Simulation summary

formula  case  method  remark  average high-frequency dielectric constant ε∞
tetragonal (P42/nmc) HfO2 with Gd on 3.12% of the cation sites and Ta on 3.12% of the cation sites  stress-free, one quasi-random Hf30GdTaO64 cell  r2SCAN+rVV10  not checked against measurements; the cell is held, and may deform if free; the atoms moved further after the cell was relaxed, which leaves some stress  4.76
monoclinic Hf0.5Zr0.5O2 (P21/c) alloyed with In and Ta at 6.25% and 6.25% of the metal sites, respectively  fully relaxed Hf14Zr14In2Ta2O64 supercell, one special quasi-random structure  PBEsol  not checked against measurements  5.17